With LDA, we obtain for orthorhombic Si2GeO6 [C222] (remark: doubtful: the cell and its end members may not have kept one structure) a ΔE_mix vs. P6222 SiO2 and P6222 GeO2 of 2.734 meV/atom.